DFT results

crystal & space group & system & functional & atomic volume [Å^3/atom] \\
\hline
N$_2$VZr & P4/mmm, no. 123 & at 2.5 GPa & PBEsol & 10.3 \\